| Formula | Space group | Functional | Volume [Å³/atom] |
|---|---|---|---|
| TiTa3B4 | Pmm2, orthorhombic | r²SCAN+rVV10 | 11.0 |